{"formula": "YSc2Al", "sg": "P4mm", "case": "In substituting for Al, 1 in 8", "xc": "GGA-PBEsol", "ΔE_sub [eV]": -0.1}
{"formula": "hexagonal SnTe2", "sg": "P63mc, hexagonal", "case": "Bi-for-Sn substitution (Bi_Sn), 1 in 8", "xc": "rVV10", "ΔE_sub [eV]": 0.2}
{"formula": "TiCuAl2", "sg": "R-3m", "case": "Zn substituting for Cu (next to 6 Cu and 6 Ti), 1 in 8", "xc": "SG4", "remark": "doubtful: it includes the strain energy of another functional's geometry", "ΔE_sub [eV]": -0.3}
{"formula": "perovskite ZnGeO3", "sg": "Pnma, orthorhombic", "case": "Sn-for-Zn substitution (Sn_Zn), 1 in 8", "xc": "HSE06", "remark": "doubtful: it includes the strain energy of another functional's geometry", "ΔE_sub [eV]": 3.3}
{"formula": "Be2Sn2P3As", "sg": "C2", "case": "In substituting for Sn, 1 in 8", "xc": "PET-MAD-S 1.6 (machine-learned potential)", "ΔE_sub [eV]": -0.1}
{"formula": "monoclinic Cd3Zn2Se2Te3", "sg": "Cm, monoclinic", "case": "Hg-for-Cd substitution (Hg_Cd) (next to 4 Se), 1 in 9", "xc": "PET-OMat-S+D3(BJ) (machine-learned potential)", "ΔE_sub [eV]": 0.8}
{"formula": "ZrPtSe2Te2", "sg": "P3m1", "case": "Bi substituting for Se (next to 3 Zr), 1 in 8", "xc": "LDA", "remark": "doubtful: it includes the strain energy of another functional's geometry", "ΔE_sub [eV]": 2.0}
{"formula": "orthorhombic SnSb3", "sg": "Pmm2, orthorhombic", "case": "As-for-Sb substitution (As_Sb) (next to 2 Sb and 4 Sn), 1 in 24", "xc": "r2SCAN+SOC", "remark": "doubtful: it includes the strain energy of another functional's geometry", "ΔE_sub [eV]": -0.1}
{"formula": "C15 TiCo2", "sg": "Fd-3m", "case": "Pt substituting for Co, 1 in 16", "xc": "GGA-PBEsol", "ΔE_sub [eV]": -0.3}
{"formula": "wurtzite-stannite Cu2MnSiS4", "case": "Te-for-S substitution (Te_S) (site 2 of 3), 1 in 16", "xc": "GGA-PBEsol", "ΔE_sub [eV]": 1.5}
{"formula": "rhombohedral MoS2", "case": "vanadium-for-Mo substitution, 1 in 12", "xc": "LDA", "remark": "doubtful: it includes the strain energy of another functional's geometry", "ΔE_sub [eV]": -0.3}
{"formula": "monoclinic SrAl4O7", "sg": "C2/c, monoclinic", "case": "Hf-for-Sr substitution (Hf_Sr), 1 in 4", "xc": "MACE-MPA-0 (machine-learned potential)", "ΔE_sub [eV]": 2.7}
{"formula": "monoclinic Li2PbSnS2Se2", "sg": "C2, monoclinic", "case": "O-for-S substitution (O_S), 1 in 8", "xc": "GGA-PBEsol", "ΔE_sub [eV]": -1.3}
{"formula": "orthorhombic PdAl2", "sg": "Pnma, orthorhombic", "case": "Ga-for-Al substitution (Ga_Al) (10-fold site), 1 in 16", "xc": "PET-OMat-S (machine-learned potential)", "ΔE_sub [eV]": 0.3}
{"formula": "triclinic Sn3PtSSe7", "sg": "P1, triclinic", "case": "Cl-for-Se substitution (Cl_Se) (site 7 of 7), 1 in 14", "xc": "SG4", "remark": "doubtful: it includes the strain energy of another functional's geometry", "ΔE_sub [eV]": -0.5}
{"formula": "monoclinic Ag2Sn3Se8", "sg": "C2/m, monoclinic", "case": "Al-for-Sn substitution (Al_Sn) (site 2 of 2), 1 in 6", "xc": "rev-vdW-DF2", "remark": "doubtful: it includes the strain energy of another functional's geometry", "ΔE_sub [eV]": -1.0}
{"formula": "AlSb", "case": "Cu-for-Al substitution (Cu_Al), 1 in 27", "xc": "GGA-PBEsol", "ΔE_sub [eV]": 1.5}
{"formula": "tetragonal SnTe3", "sg": "P4/mmm, tetragonal", "case": "In-for-Sn substitution (In_Sn), 1 in 8", "xc": "HSE06", "remark": "doubtful: it includes the strain energy of another functional's geometry", "ΔE_sub [eV]": -0.1}
{"formula": "hexagonal BaSi2", "sg": "P6/mmm, hexagonal", "case": "K-for-Ba substitution (K_Ba), 1 in 12", "xc": "HSE06", "ΔE_sub [eV]": 1.6}
{"formula": "hexagonal ordered GaSe0.25S0.75", "sg": "P-6m2, hexagonal", "case": "Al-for-Ga substitution (Al_Ga) (site 3 of 4), 1 in 32", "xc": "HSE06+D3(BJ)", "remark": "doubtful: it includes the strain energy of another functional's geometry", "ΔE_sub [eV]": -0.5}
{"formula": "Sc3TlB", "sg": "R-3m", "case": "Se substituting for B, 1 in 7", "xc": "rev-vdW-DF2", "remark": "doubtful: it includes the strain energy of another functional's geometry", "ΔE_sub [eV]": -2.4}
{"formula": "monoclinic ordered InP0.4As0.6", "sg": "C2, monoclinic", "case": "N-for-P substitution (N_P), 1 in 6", "xc": "PET-MAD-S 1.6 (machine-learned potential)", "ΔE_sub [eV]": 1.3}
{"formula": "B2 CoFe", "sg": "Pm-3m", "case": "Ge substituting for Co, 1 in 16", "xc": "r²SCAN", "ΔE_sub [eV]": 1.2}
{"formula": "M-type GdTaO4", "case": "Ir-for-Ta substitution (Ir_Ta), 1 in 4", "xc": "r²SCAN", "ΔE_sub [eV]": 9.5}